At the r2SCAN+D3(BJ) level, Janus SSeSn [P3m1] shows a ΔHf of -0.50 eV per atom.
At the DFT-PBEsol level, Y2Sc3AlN6 [Cm] shows a ΔHf of -1.78 eV per atom.
At the DFT-PBEsol level, In2Ga2AlAs5 [Imm2] shows a ΔHf of -0.27 eV per atom.
According to WC, Al2CoCuRu2 [Cmmm] (remark: doubtful: it includes the strain energy of another functional's geometry) has a ΔHf of -0.26 eV per atom.
According to DFT-PBE, ordered Sc0.5Al0.5N [P4/mmm] has a ΔHf of -1.39 eV per atom.
At the SevenNet-0+D3(BJ) (machine-learned potential) level, a nanosheet of S2Se4Sn3 [C2/m] (1 layer) shows a ΔHf of -0.38 eV per atom.
According to DFT-PBEsol, C2NTa6 [P312] (remark: doubtful: it includes the strain energy of another functional's geometry) has a ΔHf of -0.84 eV per atom.
At the PET-OMat-S (machine-learned potential) level, LaY3N4 [Pm-3m] shows a ΔHf of -1.62 eV per atom.
At the DFT-PBEsol level, O2Zr [C2/m] shows a ΔHf of -3.46 eV per atom. Measurements on O2Zr (phase not stated) find a formation enthalpy of -1097 kJ/mol (298 K).
According to DFT (LDA), Al4Ni3 [C2/m] (remark: doubtful: it includes the strain energy of another functional's geometry) has a ΔHf of -0.43 eV per atom.
At the MACE-MPA-0 (machine-learned potential) level, Si3GeO8 [C2] shows a ΔHf of -2.68 eV per atom.
At the PBE+D3(BJ) level, SbScSeTe2 [R3m] shows a ΔHf of -0.77 eV per atom.
According to LAK, PtSn4 [Ccce] (remark: doubtful: it includes the strain energy of another functional's geometry) has a ΔHf of -0.06 eV per atom.
According to DFT-PBE, AlO3Sc [R3c] (remark: doubtful: it includes the strain energy of another functional's geometry) has a ΔHf of -3.27 eV per atom.
According to MACE-MPA-0 (machine-learned potential), Sr2HfRuO6 [I4/m] has a ΔHf of -2.73 eV per atom.
At the MACE-MPA-0 (machine-learned potential) level, HfO8TaZr2 [I-42m] shows a ΔHf of -3.36 eV per atom.
According to DFT (LDA), InPdAu3Sn3 [Pm] (remark: doubtful: it includes the strain energy of another functional's geometry) has a ΔHf of -0.20 eV per atom.
At the rev-vdW-DF2 level, a nanosheet of S6SnTaTi [R3] (1 layer) shows a ΔHf of -0.93 eV per atom.
According to SevenNet-l3i5 (machine-learned potential), Ba2O6SnTi [Fm-3m] has a ΔHf of -2.65 eV per atom.
At the SevenNet-l3i5 (machine-learned potential) level, Al2GeNi9 [P-3m1] shows a ΔHf of -0.41 eV per atom.
According to DFT (LDA), Ge2Mo [Pnma] (remark: doubtful: it includes the strain energy of another functional's geometry) has a ΔHf of -0.19 eV per atom.
At the rev-vdW-DF2 level, LiO2Sb [P4mm] shows a ΔHf of -1.66 eV per atom.
At the PET-OMat-S (machine-learned potential) level, CdIrTh [P-62m] shows a ΔHf of -0.62 eV per atom.
According to DFT (r2SCAN), δ-H2Ti [Fm-3m] has a ΔHf of -0.54 eV per atom. When it is measured, the formation enthalpy is -144 kJ/mol (cubic, 298 K).